Relaxed structures from a DFT study of Ge on Si's site at the Si core of the basal 90° Shockley partial in SiC (P63mc)

They can include metastable forms and reference structures, such as a clean host or a free molecule. Learned potentials proposed many of the starting structures, and made any amorphous part.

The defect in the dipole's cell (C448GeSi447, charge -2), relaxed in r2SCAN:
896
Lattice="19.5304 -20.1947 -1.4829 17.7455 20.1947 1.5496 0 0 12.3107" pbc="T T T"
C 7.014 -2.981 -0.083
Si 5.336 -2.255 -0.098
C 19.113 -17.969 -0.008
Si 20.905 -17.345 -0.018
C 15.695 -15.424 0.012
C 20.989 -15.45 0.001
Si 17.464 -14.803 0.01
Si 22.779 -14.824 0.003
C 17.503 -12.907 0.023
C 22.818 -12.919 0.024
Si 15.737 -12.279 0.027
Si 21.043 -12.284 0.025
Si 26.39 -12.307 0.044
C 10.429 -10.42 0.029
C 15.737 -10.397 0.039
C 21.053 -10.39 0.038
C 26.4 -10.392 0.048
Si 13.962 -9.783 0.039
Si 19.272 -9.759 0.041
Si 24.62 -9.74 0.044
C 8.648 -7.956 0.006
Si 10.42 -7.362 0.039
C 31.817 -5.315 0.042
Si 6.936 -4.856 -0.031
Si 28.181 -4.551 0.045
C 33.748 -2.811 0.022
C 28.171 -2.585 0.034
Si 31.973 -2.141 0.023
C 13.94 -7.902 0.052
C 19.249 -7.863 0.054
C 24.616 -7.827 0.052
C 29.974 -7.819 0.053
Si 15.695 -7.26 0.058
Si 21.022 -7.227 0.055
Si 26.401 -7.164 0.053
C 10.412 -5.511 0.061
C 15.641 -5.376 0.077
C 20.964 -5.338 0.066
C 26.384 -5.25 0.057
Si 12.138 -4.822 0.081
Si 17.39 -4.727 0.075
Si 22.737 -4.686 0.065
C 12.082 -2.935 0.125
C 17.27 -2.835 0.091
C 22.611 -2.797 0.074
Si 15.478 -2.219 0.109
Si 20.788 -2.183 0.079
Si 26.2 -2.062 0.059
C 15.245 -0.334 0.134
C 20.55 -0.302 0.085
C 25.749 -0.25 0.051
Si 18.757 0.322 0.095
Si 24.012 0.359 0.078
Si 10.319 -2.409 0.153
Si 13.423 0.279 0.187
C 9.896 -0.575 0.45
C 8.309 -0.56 1.102
Si 7.891 -2.393 1.442
C 2.939 -0.318 1.428
Si 4.763 0.293 1.375
C 4.943 2.185 1.438
Si 6.78 2.77 1.441
Si 18.249 -17.334 1.534
C 23.661 -15.469 1.537
C 18.335 -15.44 1.546
Si 20.113 -14.811 1.544
Si 7.768 -7.356 1.539
C 7.78 -5.498 1.522
C 4.442 -2.877 1.454
Si 2.718 -2.214 1.462
C 34.899 -0.291 1.543
C 29.656 -0.179 1.516
Si 36.692 0.333 1.534
Si 31.421 0.381 1.539
C 6.823 4.679 1.495
Si 10.43 10.448 1.543
C 15.802 12.31 1.536
C 21.101 12.282 1.536
Si 17.586 12.932 1.533
Si 22.873 12.883 1.536
Si 12.243 12.983 1.535
C 17.649 14.824 1.516
C 22.91 14.761 1.515
Si 14.102 15.49 1.519
Si 19.438 15.451 1.509
C 19.562 17.348 1.481
Si 17.817 17.996 1.49
Si 14.833 -14.781 1.554
C 14.86 -12.895 1.564
C 20.155 -12.912 1.561
C 25.491 -12.942 1.576
Si 13.091 -12.278 1.566
Si 18.384 -12.283 1.564
Si 23.714 -12.29 1.568
C 13.089 -10.408 1.575
C 18.389 -10.393 1.577
C 23.727 -10.386 1.579
Si 11.313 -9.813 1.571
Si 16.613 -9.766 1.58
Si 21.943 -9.751 1.58
Si 27.292 -9.737 1.589
C 11.301 -7.948 1.578
C 16.587 -7.876 1.594
C 21.927 -7.849 1.591
C 27.297 -7.813 1.591
Si 13.053 -7.302 1.593
Si 18.351 -7.242 1.596
Si 23.707 -7.202 1.592
Si 29.08 -7.155 1.591
C 13.017 -5.426 1.616
C 18.291 -5.355 1.61
C 23.663 -5.308 1.601
C 29.094 -5.227 1.585
Si 9.542 -4.921 1.601
Si 14.75 -4.753 1.62
Si 20.052 -4.711 1.608
Si 25.445 -4.633 1.6
Si 30.927 -4.648 1.58
C 14.647 -2.86 1.647
C 19.925 -2.82 1.618
C 31.008 -2.755 1.567
C 25.341 -2.744 1.609
Si 18.121 -2.2 1.629
Si 34.676 -2.183 1.556
Si 23.482 -2.145 1.613
Si 29.209 -2.021 1.563
C 17.903 -0.316 1.638
C 23.182 -0.277 1.624
Si 21.401 0.336 1.622
C 10.507 2.086 1.645
C 15.93 2.203 1.634
C 21.238 2.23 1.609
C 31.596 2.276 1.554
C 26.423 2.435 1.595
Si 12.301 2.771 1.639
Si 17.696 2.837 1.617
Si 22.987 2.868 1.602
Si 33.361 2.879 1.553
Si 28.168 3.012 1.564
C 12.235 4.674 1.598
C 17.61 4.727 1.595
C 22.918 4.758 1.587
C 28.184 4.871 1.569
Si 8.628 5.292 1.559
Si 14.019 5.334 1.594
Si 19.379 5.363 1.588
Si 24.667 5.42 1.583
Si 29.95 5.444 1.568
C 8.637 7.224 1.553
C 13.991 7.242 1.573
C 19.337 7.258 1.573
C 24.642 7.297 1.574
C 29.957 7.319 1.575
Si 12.204 7.87 1.566
Si 17.559 7.879 1.571
Si 22.87 7.888 1.571
Si 28.18 7.912 1.575
C 12.207 9.782 1.551
C 17.55 9.771 1.555
C 22.856 9.763 1.559
Si 15.777 10.409 1.551
Si 21.09 10.393 1.553
Si 26.398 10.373 1.566
C 9.558 -3.089 1.664
Si 12.865 -2.261 1.673
Si 16.098 0.309 1.662
Ge 26.675 0.485 1.656
C 12.572 -0.378 1.754
Si 10.703 0.186 1.887
Si 7.493 0.207 2.751
C 5.624 -0.36 2.884
Si 6.936 -4.856 3.047
C 7.014 -2.981 2.995
Si 5.336 -2.255 2.98
Si 2.079 0.321 2.978
C 7.687 2.106 2.97
C 2.248 2.214 2.998
Si 4.059 2.828 2.986
Si 5.932 5.337 3.036
Si 22.072 15.42 3.045
C 16.906 17.363 3.034
C 19.113 -17.969 3.07
Si 20.906 -17.345 3.06
C 15.696 -15.424 3.09
C 20.99 -15.45 3.079
Si 17.465 -14.803 3.088
Si 22.779 -14.824 3.08
C 17.503 -12.907 3.101
C 22.818 -12.919 3.102
Si 15.737 -12.279 3.105
Si 21.043 -12.284 3.102
Si 26.39 -12.307 3.122
C 10.429 -10.42 3.107
C 15.737 -10.397 3.116
C 21.053 -10.39 3.116
C 26.4 -10.392 3.125
Si 13.962 -9.783 3.117
Si 19.272 -9.759 3.119
Si 24.62 -9.74 3.121
C 8.648 -7.955 3.084
C 13.94 -7.902 3.13
C 19.249 -7.863 3.132
C 24.616 -7.827 3.13
C 29.974 -7.819 3.131
Si 10.42 -7.362 3.116
Si 15.695 -7.26 3.136
Si 21.022 -7.227 3.132
Si 26.401 -7.164 3.131
C 10.412 -5.511 3.139
C 20.964 -5.338 3.144
C 31.818 -5.315 3.119
C 26.384 -5.25 3.136
Si 22.737 -4.686 3.143
Si 28.182 -4.551 3.124
C 33.748 -2.811 3.099
C 28.172 -2.586 3.117
Si 31.974 -2.142 3.101
C 32.266 -0.261 3.08
Si 34.047 0.348 3.082
Si 28.822 0.53 3.073
C 34.216 2.24 3.089
C 23.855 2.257 3.143
C 29.01 2.398 3.098
Si 9.544 2.695 3.137
Si 20.353 2.849 3.147
Si 30.765 2.933 3.096
Si 25.57 2.956 3.137
C 9.528 4.629 3.116
C 14.932 4.712 3.137
C 20.271 4.738 3.129
C 25.542 4.83 3.126
C 30.817 4.815 3.105
Si 11.32 5.301 3.128
Si 16.708 5.354 3.13
Si 22.032 5.376 3.124
Si 27.301 5.455 3.111
C 11.31 7.224 3.107
C 16.669 7.253 3.112
C 21.994 7.266 3.112
C 27.295 7.323 3.113
Si 9.531 7.873 3.092
Si 14.885 7.875 3.109
Si 20.221 7.88 3.109
Si 25.52 7.903 3.112
C 9.538 9.794 3.082
C 14.882 9.774 3.093
C 20.207 9.766 3.095
C 25.511 9.769 3.106
Si 13.105 10.422 3.088
Si 18.439 10.403 3.091
Si 23.739 10.38 3.096
C 13.129 12.331 3.075
C 18.459 12.299 3.074
C 23.74 12.256 3.08
Si 14.921 12.948 3.073
Si 20.236 12.916 3.071
C 14.981 14.841 3.059
C 20.293 14.806 3.051
Si 16.781 15.467 3.053
C 15.641 -5.376 3.155
Si 12.138 -4.822 3.158
Si 17.39 -4.727 3.153
C 12.082 -2.935 3.203
C 17.27 -2.835 3.169
C 22.611 -2.797 3.152
Si 10.319 -2.409 3.231
Si 15.478 -2.219 3.186
Si 20.788 -2.183 3.157
Si 26.2 -2.061 3.158
C 15.245 -0.334 3.212
C 20.55 -0.302 3.162
C 25.754 -0.251 3.242
Si 18.757 0.322 3.172
Si 24.017 0.359 3.173
C 13.24 2.172 3.19
C 18.595 2.216 3.157
Si 15.015 2.819 3.169
Si 13.423 0.279 3.264
C 9.895 -0.575 3.527
C 8.309 -0.56 4.18
C 4.442 -2.877 4.531
Si 7.891 -2.393 4.52
Si 2.718 -2.214 4.54
C 2.939 -0.318 4.506
Si 4.763 0.293 4.452
C 4.943 2.185 4.515
Si 6.78 2.77 4.519
Si 18.25 -17.333 4.612
C 23.661 -15.469 4.615
C 18.335 -15.44 4.624
Si 14.833 -14.781 4.632
Si 20.113 -14.811 4.622
C 14.86 -12.894 4.642
C 20.155 -12.912 4.638
Si 13.091 -12.279 4.644
Si 18.384 -12.283 4.642
Si 23.714 -12.29 4.645
Si 11.313 -9.813 4.649
Si 7.768 -7.356 4.616
C 7.78 -5.498 4.6
C 31.012 -2.758 4.645
Si 34.677 -2.183 4.634
Si 29.215 -2.024 4.643
C 34.9 -0.291 4.62
C 29.68 -0.187 4.606
Si 36.693 0.333 4.611
Si 31.435 0.381 4.621
C 31.599 2.276 4.632
Si 33.363 2.879 4.631
Si 28.164 3.003 4.643
C 6.823 4.679 4.573
C 28.18 4.864 4.646
Si 8.628 5.292 4.637
Si 29.947 5.441 4.645
C 8.637 7.224 4.631
Si 12.204 7.87 4.644
Si 17.559 7.879 4.648
Si 22.87 7.888 4.649
C 12.207 9.782 4.628
C 17.55 9.771 4.633
C 22.856 9.764 4.637
Si 10.43 10.448 4.621
Si 15.777 10.409 4.629
Si 21.09 10.393 4.631
Si 26.398 10.373 4.644
C 15.802 12.31 4.614
C 21.101 12.282 4.614
Si 17.586 12.932 4.61
Si 22.873 12.883 4.614
Si 12.243 12.983 4.612
C 17.649 14.824 4.594
C 22.91 14.761 4.592
Si 14.102 15.49 4.597
Si 19.438 15.451 4.586
C 19.562 17.348 4.559
Si 17.817 17.996 4.567
C 18.02 19.892 4.551
C 25.491 -12.942 4.654
C 13.089 -10.409 4.653
C 18.389 -10.393 4.655
C 23.726 -10.386 4.657
Si 16.613 -9.766 4.658
Si 21.943 -9.751 4.658
Si 27.292 -9.737 4.667
C 11.301 -7.949 4.656
C 16.587 -7.876 4.672
C 21.927 -7.85 4.669
C 27.298 -7.813 4.669
Si 13.053 -7.302 4.67
Si 18.351 -7.242 4.673
Si 23.707 -7.203 4.67
Si 29.08 -7.156 4.668
C 13.017 -5.426 4.693
C 18.291 -5.355 4.688
C 23.661 -5.311 4.679
C 29.096 -5.227 4.663
Si 9.543 -4.921 4.679
Si 14.75 -4.754 4.698
Si 20.052 -4.711 4.686
Si 25.444 -4.638 4.681
Si 30.928 -4.649 4.657
C 9.558 -3.089 4.742
C 14.647 -2.86 4.725
C 19.925 -2.82 4.696
C 25.338 -2.755 4.694
Si 18.121 -2.2 4.706
Si 23.479 -2.147 4.692
C 17.903 -0.316 4.715
C 23.17 -0.278 4.707
Si 16.098 0.309 4.739
Si 21.396 0.336 4.702
Si 26.647 0.507 4.748
C 10.507 2.086 4.723
C 15.93 2.203 4.711
C 21.237 2.23 4.687
C 26.427 2.381 4.673
Si 12.301 2.771 4.717
Si 17.696 2.837 4.695
Si 22.985 2.869 4.68
C 12.235 4.674 4.675
C 17.61 4.727 4.672
C 22.917 4.759 4.666
Si 14.019 5.334 4.671
Si 19.379 5.363 4.666
Si 24.666 5.421 4.662
C 13.991 7.242 4.651
C 19.337 7.258 4.65
C 24.641 7.298 4.653
C 29.956 7.317 4.653
Si 28.179 7.912 4.653
Si 12.865 -2.261 4.75
C 12.572 -0.377 4.831
Si 10.703 0.186 4.965
Si 7.493 0.207 5.828
C 5.624 -0.36 5.962
C 7.687 2.106 6.048
C 19.114 -17.969 6.148
Si 20.906 -17.345 6.138
Si 6.936 -4.856 6.124
C 7.014 -2.981 6.073
Si 5.336 -2.255 6.058
Si 2.08 0.321 6.055
Si 28.805 0.53 6.126
C 2.248 2.214 6.076
Si 4.059 2.828 6.064
Si 5.932 5.337 6.114
Si 20.236 12.916 6.149
C 14.981 14.841 6.137
C 20.293 14.806 6.129
Si 22.072 15.42 6.123
Si 16.782 15.467 6.13
C 16.906 17.363 6.112
C 15.696 -15.424 6.168
C 20.99 -15.45 6.157
Si 17.465 -14.803 6.166
Si 22.779 -14.824 6.158
C 17.503 -12.907 6.179
C 22.818 -12.919 6.179
Si 15.737 -12.279 6.182
Si 21.043 -12.284 6.18
Si 26.39 -12.308 6.199
C 10.429 -10.42 6.185
C 15.737 -10.397 6.194
C 21.053 -10.39 6.194
C 26.401 -10.392 6.203
Si 13.962 -9.783 6.194
Si 19.272 -9.759 6.196
Si 24.62 -9.74 6.199
C 8.648 -7.955 6.161
C 13.94 -7.902 6.208
C 19.249 -7.863 6.21
C 24.616 -7.827 6.207
C 29.974 -7.819 6.208
Si 10.42 -7.362 6.194
Si 15.695 -7.26 6.213
Si 21.022 -7.227 6.21
Si 26.402 -7.166 6.209
C 10.412 -5.511 6.216
C 15.641 -5.376 6.232
C 20.964 -5.339 6.222
C 26.385 -5.253 6.215
C 31.818 -5.315 6.197
Si 12.138 -4.822 6.236
Si 17.39 -4.727 6.231
Si 22.736 -4.687 6.221
Si 28.182 -4.552 6.202
C 17.27 -2.835 6.246
C 22.608 -2.799 6.23
C 33.75 -2.812 6.177
C 28.174 -2.586 6.192
Si 20.787 -2.184 6.235
Si 26.206 -2.053 6.227
Si 31.977 -2.142 6.179
C 20.547 -0.303 6.242
C 32.274 -0.262 6.16
Si 34.052 0.347 6.162
Si 24.021 0.358 6.243
C 18.594 2.216 6.235
C 34.218 2.241 6.167
C 23.856 2.256 6.219
C 29.013 2.398 6.174
Si 9.544 2.695 6.214
Si 15.015 2.819 6.247
Si 20.352 2.849 6.224
Si 25.573 2.947 6.212
Si 30.765 2.933 6.173
C 9.528 4.629 6.193
C 14.932 4.712 6.215
C 20.27 4.738 6.207
C 25.544 4.823 6.2
C 30.818 4.815 6.182
Si 11.32 5.301 6.205
Si 16.708 5.354 6.208
Si 22.031 5.376 6.202
Si 27.301 5.453 6.188
C 11.311 7.224 6.185
C 16.669 7.253 6.19
C 21.993 7.266 6.19
C 27.294 7.321 6.19
Si 9.531 7.873 6.17
Si 14.885 7.875 6.187
Si 20.22 7.88 6.187
Si 25.52 7.903 6.19
C 9.538 9.794 6.159
C 14.882 9.774 6.17
C 20.207 9.766 6.172
C 25.511 9.769 6.183
Si 13.105 10.422 6.165
Si 18.439 10.403 6.168
Si 23.739 10.38 6.174
C 13.129 12.331 6.153
C 18.459 12.299 6.152
C 23.74 12.256 6.158
Si 14.921 12.948 6.15
C 12.082 -2.935 6.28
Si 10.32 -2.409 6.309
Si 15.477 -2.219 6.264
C 15.244 -0.334 6.289
C 25.782 -0.224 6.27
Si 13.422 0.279 6.342
Si 18.755 0.322 6.25
C 13.24 2.172 6.267
C 9.896 -0.575 6.605
C 8.309 -0.559 7.257
Si 4.763 0.293 7.53
C 4.442 -2.877 7.609
Si 7.891 -2.393 7.598
Si 2.718 -2.214 7.617
C 2.939 -0.318 7.584
C 4.943 2.185 7.593
Si 6.78 2.77 7.597
C 19.562 17.348 7.636
Si 17.817 17.996 7.645
C 18.02 19.892 7.629
Si 18.249 -17.333 7.69
C 23.661 -15.469 7.693
C 18.335 -15.44 7.702
Si 14.833 -14.781 7.709
Si 20.113 -14.811 7.699
C 14.86 -12.895 7.719
C 20.155 -12.912 7.716
C 25.491 -12.942 7.731
Si 13.091 -12.279 7.721
Si 18.384 -12.283 7.72
Si 23.714 -12.29 7.723
C 13.088 -10.409 7.73
C 18.389 -10.394 7.733
C 23.727 -10.386 7.735
Si 11.313 -9.813 7.726
Si 16.613 -9.766 7.735
Si 21.943 -9.751 7.735
Si 27.293 -9.738 7.745
C 11.301 -7.949 7.734
C 16.587 -7.876 7.75
C 21.927 -7.849 7.747
C 27.298 -7.814 7.747
Si 7.768 -7.356 7.694
Si 13.053 -7.302 7.748
Si 23.707 -7.202 7.748
Si 29.081 -7.156 7.746
C 7.78 -5.498 7.678
C 29.096 -5.228 7.741
Si 30.928 -4.649 7.735
C 31.012 -2.757 7.722
Si 34.678 -2.183 7.712
Si 29.215 -2.022 7.718
C 34.903 -0.291 7.699
C 29.673 -0.185 7.669
Si 36.694 0.333 7.69
Si 31.43 0.381 7.694
C 31.599 2.276 7.709
Si 33.363 2.879 7.708
Si 28.166 3.003 7.718
C 6.823 4.679 7.651
C 17.61 4.727 7.75
C 22.917 4.759 7.742
C 28.18 4.864 7.724
Si 8.628 5.292 7.715
Si 14.019 5.334 7.749
Si 19.378 5.363 7.743
Si 24.667 5.418 7.737
Si 29.947 5.441 7.723
C 8.637 7.223 7.708
C 13.991 7.242 7.728
C 19.337 7.258 7.728
C 24.641 7.295 7.729
C 29.955 7.317 7.731
Si 12.204 7.87 7.722
Si 17.559 7.879 7.726
Si 22.87 7.887 7.726
Si 28.179 7.911 7.73
C 12.207 9.781 7.706
C 17.55 9.771 7.71
C 22.856 9.763 7.714
Si 10.43 10.448 7.698
Si 15.777 10.409 7.706
Si 21.09 10.393 7.709
Si 26.398 10.373 7.722
C 15.802 12.31 7.691
C 21.101 12.282 7.691
Si 17.586 12.932 7.688
Si 22.873 12.883 7.692
Si 12.243 12.982 7.69
C 17.649 14.824 7.671
C 22.91 14.761 7.67
Si 14.103 15.489 7.674
Si 19.438 15.451 7.664
Si 18.351 -7.242 7.751
C 13.017 -5.426 7.771
C 18.291 -5.355 7.766
C 23.662 -5.309 7.756
Si 9.542 -4.921 7.756
Si 14.75 -4.753 7.776
Si 20.051 -4.711 7.763
Si 25.445 -4.634 7.755
C 9.558 -3.089 7.819
C 14.647 -2.86 7.802
C 19.923 -2.821 7.774
C 25.341 -2.747 7.764
Si 12.865 -2.261 7.828
Si 18.12 -2.2 7.784
Si 23.48 -2.148 7.768
C 17.901 -0.316 7.793
C 23.177 -0.279 7.779
Si 16.097 0.309 7.817
Si 21.399 0.336 7.777
Si 26.646 0.509 7.816
C 10.507 2.086 7.8
C 15.93 2.203 7.789
C 21.237 2.23 7.764
C 26.429 2.381 7.751
Si 12.301 2.771 7.795
Si 17.696 2.837 7.772
Si 22.986 2.868 7.756
C 12.235 4.674 7.753
C 12.572 -0.377 7.909
Si 10.703 0.186 8.043
Si 7.493 0.207 8.906
C 5.624 -0.36 9.039
Si 5.336 -2.255 9.135
Si 2.08 0.321 9.133
C 7.687 2.106 9.125
Si 4.059 2.828 9.141
C 19.113 -17.969 9.225
Si 20.906 -17.345 9.215
C 15.696 -15.424 9.245
C 20.989 -15.45 9.234
Si 17.465 -14.803 9.243
Si 22.779 -14.824 9.236
C 8.648 -7.955 9.239
Si 6.936 -4.856 9.202
C 7.014 -2.981 9.15
C 32.271 -0.261 9.234
Si 34.05 0.347 9.238
Si 28.806 0.53 9.188
C 2.248 2.214 9.153
C 34.217 2.241 9.245
Si 5.932 5.337 9.191
Si 9.531 7.872 9.248
C 9.538 9.793 9.237
C 14.882 9.774 9.248
Si 13.105 10.422 9.243
Si 18.439 10.403 9.246
C 13.129 12.33 9.231
C 18.459 12.299 9.229
C 23.74 12.256 9.235
Si 14.921 12.948 9.228
Si 20.236 12.916 9.227
C 14.981 14.841 9.215
C 20.293 14.806 9.207
Si 22.072 15.42 9.201
Si 16.782 15.467 9.208
C 16.907 17.362 9.19
C 17.503 -12.907 9.256
C 22.818 -12.919 9.257
Si 15.737 -12.279 9.26
Si 21.043 -12.284 9.258
Si 26.39 -12.308 9.277
C 10.429 -10.42 9.262
C 15.737 -10.397 9.272
C 21.053 -10.39 9.271
C 26.4 -10.392 9.281
Si 13.962 -9.783 9.272
Si 19.272 -9.759 9.274
Si 24.62 -9.74 9.277
C 13.94 -7.902 9.285
C 19.249 -7.863 9.287
C 24.616 -7.827 9.285
C 29.974 -7.819 9.286
Si 10.42 -7.362 9.272
Si 15.695 -7.26 9.291
Si 21.022 -7.227 9.288
Si 26.402 -7.166 9.286
C 10.412 -5.511 9.294
C 15.641 -5.376 9.31
C 20.964 -5.339 9.299
C 26.385 -5.253 9.29
C 31.818 -5.315 9.275
Si 12.138 -4.822 9.314
Si 17.39 -4.727 9.309
Si 22.736 -4.687 9.298
Si 28.182 -4.552 9.278
C 17.27 -2.835 9.324
C 22.608 -2.799 9.306
C 33.749 -2.812 9.255
C 28.173 -2.586 9.268
Si 15.478 -2.219 9.342
Si 20.786 -2.184 9.311
Si 26.206 -2.054 9.301
Si 31.976 -2.141 9.256
C 20.546 -0.303 9.316
C 25.783 -0.225 9.336
Si 18.755 0.322 9.326
Si 24.02 0.358 9.319
C 13.24 2.172 9.345
C 18.594 2.216 9.312
C 23.855 2.256 9.296
C 29.012 2.398 9.251
Si 9.544 2.695 9.292
Si 15.015 2.819 9.325
Si 20.352 2.849 9.301
Si 25.572 2.947 9.288
Si 30.765 2.933 9.25
C 9.528 4.629 9.271
C 14.932 4.712 9.293
C 20.27 4.738 9.284
C 25.544 4.823 9.276
C 30.817 4.815 9.259
Si 11.32 5.301 9.283
Si 16.708 5.354 9.286
Si 22.031 5.376 9.279
Si 27.301 5.453 9.265
C 11.311 7.223 9.262
C 16.669 7.253 9.267
C 21.993 7.266 9.267
C 27.294 7.321 9.268
Si 14.885 7.875 9.264
Si 20.22 7.88 9.264
Si 25.52 7.903 9.266
C 20.207 9.766 9.25
C 25.511 9.769 9.26
Si 23.739 10.38 9.252
C 12.082 -2.935 9.358
Si 10.319 -2.409 9.386
C 15.244 -0.333 9.367
Si 13.422 0.279 9.42
C 9.896 -0.575 9.683
C 8.309 -0.56 10.335
Si 4.763 0.293 10.608
C 4.442 -2.877 10.687
Si 7.891 -2.393 10.676
Si 2.718 -2.214 10.695
C 2.939 -0.318 10.662
C 29.671 -0.186 10.738
C 4.943 2.185 10.671
Si 6.78 2.77 10.674
C 6.823 4.679 10.728
C 17.649 14.824 10.749
C 22.91 14.761 10.748
Si 19.438 15.451 10.742
C 19.562 17.348 10.714
Si 17.817 17.996 10.723
C 18.021 19.892 10.708
Si 18.248 -17.334 10.767
C 23.661 -15.469 10.77
C 18.335 -15.44 10.779
Si 14.833 -14.782 10.787
Si 20.113 -14.811 10.777
C 14.86 -12.895 10.797
C 20.155 -12.912 10.794
C 25.491 -12.942 10.809
Si 13.091 -12.278 10.799
Si 18.384 -12.283 10.797
Si 23.714 -12.29 10.801
C 13.089 -10.408 10.808
C 18.389 -10.394 10.811
C 23.726 -10.386 10.812
Si 11.313 -9.813 10.804
Si 16.613 -9.766 10.813
Si 21.943 -9.751 10.813
Si 27.292 -9.737 10.822
C 11.301 -7.948 10.811
C 16.587 -7.876 10.827
C 21.927 -7.85 10.824
C 27.297 -7.813 10.824
Si 7.768 -7.356 10.772
Si 13.053 -7.302 10.826
Si 18.351 -7.242 10.829
Si 23.707 -7.203 10.825
Si 29.08 -7.156 10.824
C 7.78 -5.498 10.755
C 13.017 -5.426 10.849
C 18.291 -5.355 10.844
C 23.661 -5.311 10.833
C 29.095 -5.227 10.818
Si 9.543 -4.921 10.834
Si 20.052 -4.711 10.841
Si 25.444 -4.638 10.829
Si 30.928 -4.649 10.812
C 25.338 -2.755 10.834
C 31.011 -2.757 10.799
Si 34.677 -2.183 10.79
Si 23.479 -2.147 10.843
Si 29.214 -2.023 10.793
C 34.9 -0.291 10.777
Si 36.693 0.333 10.767
Si 31.429 0.381 10.768
C 21.236 2.23 10.841
C 31.597 2.276 10.787
C 26.426 2.382 10.827
Si 22.985 2.869 10.833
Si 33.362 2.879 10.786
Si 28.164 3.002 10.795
C 12.235 4.674 10.831
C 17.61 4.727 10.828
C 22.916 4.759 10.819
C 28.179 4.864 10.801
Si 8.628 5.292 10.792
Si 14.019 5.334 10.827
Si 19.379 5.363 10.821
Si 24.666 5.421 10.813
Si 29.947 5.44 10.8
C 8.637 7.223 10.786
C 13.991 7.242 10.806
C 19.337 7.258 10.806
C 24.641 7.298 10.806
C 29.955 7.316 10.808
Si 12.204 7.87 10.799
Si 17.559 7.879 10.804
Si 22.87 7.888 10.804
Si 28.179 7.911 10.808
C 12.207 9.781 10.784
C 17.55 9.771 10.788
C 22.856 9.764 10.792
Si 10.43 10.448 10.776
Si 15.777 10.409 10.784
Si 21.09 10.393 10.786
Si 26.398 10.373 10.799
C 15.802 12.31 10.769
C 21.101 12.282 10.769
Si 17.586 12.932 10.766
Si 22.873 12.883 10.769
Si 12.243 12.982 10.768
Si 14.103 15.49 10.752
Si 14.75 -4.753 10.853
C 9.558 -3.089 10.897
C 14.647 -2.86 10.88
C 19.925 -2.82 10.852
Si 12.865 -2.261 10.906
Si 18.121 -2.2 10.862
C 17.903 -0.316 10.871
C 23.168 -0.279 10.851
Si 16.098 0.309 10.895
Si 21.395 0.336 10.852
Si 26.641 0.509 10.884
C 10.507 2.086 10.878
C 15.93 2.203 10.867
Si 12.301 2.771 10.872
Si 17.696 2.837 10.85
C 12.572 -0.378 10.987
Si 10.703 0.185 11.12
Si 7.493 0.207 11.984
C 5.624 -0.36 12.117
Si 2.079 0.321 12.211
C 7.687 2.106 12.203
C 2.248 2.214 12.231
Si 4.059 2.828 12.219
C 32.264 -0.261 12.313
Si 34.047 0.347 12.316
Si 28.806 0.529 12.256
C 34.216 2.24 12.322
C 29.008 2.396 12.328
Si 30.763 2.931 12.328
C 9.528 4.629 12.349
C 30.817 4.814 12.337
Si 5.932 5.337 12.269
Si 27.302 5.455 12.343
C 11.311 7.224 12.34
C 16.669 7.253 12.345
C 21.994 7.266 12.345
C 27.295 7.323 12.346
Si 9.531 7.873 12.326
Si 14.885 7.875 12.342
Si 20.221 7.88 12.342
Si 25.52 7.903 12.344
C 9.538 9.793 12.315
C 14.882 9.774 12.326
C 20.207 9.766 12.328
C 25.511 9.769 12.338
Si 13.105 10.422 12.321
Si 18.439 10.403 12.324
Si 23.739 10.38 12.329
C 13.129 12.331 12.309
C 18.459 12.299 12.307
C 23.74 12.256 12.313
Si 14.921 12.948 12.306
Si 20.236 12.916 12.304
C 14.981 14.841 12.293
C 20.293 14.806 12.284
Si 22.073 15.42 12.278
Si 16.781 15.467 12.286
C 16.906 17.363 12.267
C 13.24 2.172 12.423
C 18.595 2.216 12.39
C 23.855 2.257 12.373
Si 9.544 2.695 12.37
Si 15.015 2.819 12.402
Si 20.353 2.849 12.379
Si 25.569 2.956 12.363
C 14.932 4.712 12.37
C 20.271 4.738 12.362
C 25.542 4.83 12.351
Si 11.32 5.301 12.361
Si 16.708 5.354 12.363
Si 22.032 5.376 12.357
C 18.02 19.892 13.785
